Simulation summary

[LDA] GaN in the B4 (wurtzite) structure, (0001)-oriented film at +3% biaxial strain, lowest unconstrained polarization-switching path found for 48 formula units (remark: not checked against measurements): barrier height for polarization switching = 107.8 meV per formula unit
[r2SCAN+rVV10] HfO2:Ce (Pca2₁, Ce on 6.25% of cation sites), mechanically free, single SQS configuration Hf30Ce2O64, uniform polarization flip, spacer layers turn polar and polar layers turn into spacers (remark: not checked against measurements; another path to the same state is lower): barrier height for polarization switching = 84.2 meV per formula unit
[PBEsol] ZrO2:Ti (Pca2₁, Ti on 6.25% of cation sites), biaxially strained (-3%) (001) film, single Zr30Ti2O64 SQS, coherent polarization reversal through the tetragonal structure (remark: not checked against measurements): barrier height for polarization switching = 50.1 meV per formula unit, ΔE between final and initial polarization states, E_final − E_initial, with dopants kept on their original sites = 2.5 meV per formula unit, Psp (half the switching charge along c) = 65.8 μC cm⁻²
[r2SCAN+rVV10] Ga-doped polar orthorhombic Hf0.5Zr0.5O2 (Pca2₁) with Ga on 6.25% of cation sites and charge-compensating vacancies on 1.56% of O sites, biaxially strained (-1%) (001) film, single Hf15Zr15Ga2O63 SQS, coherent polarization reversal through the tetragonal structure (remark: not checked against measurements): barrier height for polarization switching = 50.7 meV per formula unit, ΔE between final and initial polarization states, E_final − E_initial, with dopants kept on their original sites = 38.4 meV per formula unit, Psp (half the switching charge along c) = 48.6 μC cm⁻²
[PBEsol] polar orthorhombic (Pca21) Hf0.5Zr0.5O2 with Al on 6.25% of the cation sites, Sc on 6.25% of the cation sites and compensating vacancies on 3.12% of the O sites, stress-free, one quasi-random Hf14Zr14Al2Sc2O62 cell, uniform polarization reversal with oxygen crossing the cation planes, through Pbcm (remark: not checked against measurements; a more distorted form of the stress-free polar phase is lower): barrier height for polarization switching = 131.8 meV per formula unit, ΔE between final and initial polarization states, E_final − E_initial, with dopants kept on their original sites = 12.5 meV per formula unit, Psp (half the switching charge along c) = 73.6 μC cm⁻²
[LDA] Hf0.5Zr0.5O2 (polar orthorhombic, Pca2_1) with Y on 6.25% of cation sites and O-site vacancies of which 1.56% of O sites are compensating and 1.56% uncompensated, zero stress, single Hf15Zr15Y2O62 SQS, homogeneous polarization switching via Pbcm, O ions crossing the cation planes (remark: not checked against measurements): barrier height for polarization switching = 144.5 meV per formula unit, ΔE between final and initial polarization states, E_final − E_initial, with dopants kept on their original sites = 9.1 meV per formula unit, Psp (half the switching charge along c) = 65.9 μC cm⁻²
[PBEsol] Sc-doped polar orthorhombic ZrO2 (Pca2₁) with Sc on 6.25% of cation sites and charge-compensating vacancies on 1.56% of O sites, Zr30Sc2O63 SQS (one configuration), (111) film strained biaxially by 0%, collective polarization reversal, anions crossing the cation planes, Pbcm-mediated (remark: not checked against measurements): barrier height for polarization switching = 137.2 meV per formula unit, ΔE between final and initial polarization states, E_final − E_initial, with dopants kept on their original sites = 1.5 meV per formula unit, Psp (half the switching charge along c) = 66.2 μC cm⁻²
[r2SCAN] magnesium-doped wurtzite ZnO (16.7% of cation sites), (0001) film, -2% biaxial strain, Zn40Mg8O48 SQS cell, homogeneous polarization switching via the h-BN-like structure (remark: not checked against measurements): barrier height for polarization switching = 334.0 meV per formula unit, ΔE between final and initial polarization states, E_final − E_initial, with dopants kept on their original sites = -0.1 meV per formula unit
[LDA] boron-doped wurtzite Al0.67Sc0.33N (4.17% of cation sites), 0 GPa, one Al30Sc16B2N48 quasirandom supercell, lowest of the unconstrained ferroelectric switching paths found, 48 formula units (remark: not checked against measurements): barrier height for polarization switching = 52.4 meV per formula unit
[r2SCAN] erbium-doped wurtzite AlN (4.17% of cation sites), zero pressure, single Al46Er2N48 SQS realization, uniform (no nucleation or domain walls) switching through the layered hexagonal structure (remark: not checked against measurements): barrier height for polarization switching = 232.6 meV per formula unit, ΔE between final and initial polarization states, E_final − E_initial, with dopants kept on their original sites = 0.0 meV per formula unit, Psp (half the switching charge along c) = 131.5 μC cm⁻²
[r2SCAN+rVV10] polar orthorhombic (Pca21) Hf0.5Zr0.5O2 with Sc on 6.25% of the cation sites, compensating vacancies on 1.56% of the O sites and uncompensated vacancies on 1.56% of the O sites, stress-free, one quasi-random Hf15Zr15Sc2O62 cell, uniform polarization reversal with oxygen crossing the cation planes, through Pbcm (remark: not checked against measurements): barrier height for polarization switching = 149.9 meV per formula unit, ΔE between final and initial polarization states, E_final − E_initial, with dopants kept on their original sites = 8.1 meV per formula unit, Psp (half the switching charge along c) = 66.6 μC cm⁻²
[r2SCAN] polar orthorhombic (Pca21) HfO2 with Ca on 3.12% of the cation sites and compensating vacancies on 1.56% of the O sites, (001) film at -2% biaxial strain, one quasi-random Hf31CaO63 cell, uniform polarization reversal with oxygen crossing the cation planes, through Pbcm (remark: not checked against measurements): barrier height for polarization switching = 157.4 meV per formula unit, ΔE between final and initial polarization states, E_final − E_initial, with dopants kept on their original sites = -0.1 meV per formula unit, Psp (half the switching charge along c) = 66.3 μC cm⁻²
[HSE06 on r2SCAN+rVV10 geometries] polar orthorhombic (Pca21) Hf0.5Zr0.5O2 with Co on 3.12% of the cation sites and compensating vacancies on 1.56% of the O sites, stress-free, one quasi-random Zr16Hf15CoO63 cell, uniform polarization reversal through the tetragonal structure (remark: not checked against measurements): barrier height for polarization switching = 46.1 meV per formula unit
[r2SCAN] polar orthorhombic (Pca21) Hf0.5Zr0.5O2, (001) film, -2% biaxial strain, Hf16Zr16O64 SQS cell, homogeneous polarization switching with polar and spacer layers interchanged (remark: not checked against measurements): barrier height for polarization switching = 65.6 meV per formula unit, Psp (half the switching charge along c) = 58.9 μC cm⁻²
[LDA] polar orthorhombic (space group No. 29) HfO2 co-substituted with Al (6.25% of cation sites) and Si (3.12% of cation sites) plus compensating O-site vacancies (1.56% of O sites), zero stress, single Hf29Al2SiO63 SQS, homogeneous polarization switching via Pbcm, O ions crossing the cation planes (remark: not checked against measurements): barrier height for polarization switching = 178.2 meV per formula unit, ΔE between final and initial polarization states, E_final − E_initial, with dopants kept on their original sites = 23.8 meV per formula unit, Psp (half the switching charge along c) = 78.8 μC cm⁻²
[PBEsol] wurtzite AlN co-doped with Zn (8.33% of cation sites) and Si (8.33% of cation sites), (0001) film, -1% biaxial strain, Al40Zn4Si4N48 SQS cell, homogeneous polarization switching via the h-BN-like structure (remark: not checked against measurements): barrier height for polarization switching = 490.4 meV per formula unit, ΔE between final and initial polarization states, E_final − E_initial, with dopants kept on their original sites = 0.6 meV per formula unit, Psp (half the switching charge along c) = 140.4 μC cm⁻²
[LDA] La,Ta-codoped polar orthorhombic HfO2 (Pca2₁) with 12.5% La and 12.5% Ta on the cation sites, zero stress, single Hf24La4Ta4O64 SQS, homogeneous polarization switching via Pbcm, O ions crossing the cation planes (remark: not checked against measurements; the polar phase is strongly distorted): barrier height for polarization switching = 126.0 meV per formula unit, ΔE between final and initial polarization states, E_final − E_initial, with dopants kept on their original sites = 4.4 meV per formula unit, Psp (half the switching charge along c) = 68.6 μC cm⁻²
[r2SCAN+rVV10] HfO2:Si (Pca2₁, Si on 6.25% of cation sites), no applied stress, one quasirandom Hf30Si2O64 supercell, single-domain homogeneous reversal by way of the T phase (P4_2/nmc) (remark: not checked against measurements; the tetragonal structure is distorted): barrier height for polarization switching = 33.0 meV per formula unit, ΔE between final and initial polarization states, E_final − E_initial, with dopants kept on their original sites = 6.3 meV per formula unit, Psp (half the switching charge along c) = 42.6 μC cm⁻²
[PBEsol] lanthanum-doped wurtzite Al0.75Sc0.25N (12.5% of cation sites), 0 GPa, one Al30Sc12La6N48 quasirandom supercell, lowest of the unconstrained ferroelectric switching paths found, 48 formula units (remark: not checked against measurements): barrier height for polarization switching = 40.8 meV per formula unit
[HSE06 on r2SCAN+rVV10 geometries] Al-doped polar orthorhombic ZrO2 (Pca2₁) with Al on 6.25% of cation sites and charge-compensating vacancies on 1.56% of O sites, (001) film, 0% biaxial strain, Zr30Al2O63 SQS cell, homogeneous polarization switching with polar and spacer layers interchanged (remark: not checked against measurements): barrier height for polarization switching = 21.0 meV per formula unit
[LDA] lutetium-doped wurtzite GaN (8.33% of cation sites), (0001) film, -2% biaxial strain, Ga44Lu4N48 SQS cell, homogeneous polarization switching via the h-BN-like structure (remark: not checked against measurements): barrier height for polarization switching = 614.5 meV per formula unit, ΔE between final and initial polarization states, E_final − E_initial, with dopants kept on their original sites = 0.0 meV per formula unit, Psp (half the switching charge along c) = 140.1 μC cm⁻²
[r2SCAN] Al-doped ferroelectric HfO2 (Pca21, 6.25% cation substitution, 1.56% of O sites vacant for charge compensation) with dopants filling adjacent (001) cation planes one after another, mechanically free, Hf30Al2O63 cell, lowest of the unconstrained pathways found for reversing the polarization of 32 formula units (remark: not checked against measurements): barrier height for polarization switching = 53.4 meV per formula unit
[LDA] polar orthorhombic (Pca21) ZrO2 with Sn on 18.8% of the cation sites, stress-free, one quasi-random Zr26Sn6O64 cell, uniform polarization reversal with oxygen crossing the cation planes, through Pbcm (remark: not checked against measurements): barrier height for polarization switching = 127.1 meV per formula unit, ΔE between final and initial polarization states, E_final − E_initial, with dopants kept on their original sites = 1.3 meV per formula unit, Psp (half the switching charge along c) = 71.4 μC cm⁻²
[LDA] wurtzite AlN co-doped with Ca (8.33% of cation sites) and Si (8.33% of cation sites), (0001) film, -2% biaxial strain, Al40Ca4Si4N48 SQS cell, homogeneous polarization switching via the h-BN-like structure (remark: not checked against measurements): barrier height for polarization switching = 597.6 meV per formula unit, ΔE between final and initial polarization states, E_final − E_initial, with dopants kept on their original sites = 1.1 meV per formula unit, Psp (half the switching charge along c) = 143.8 μC cm⁻²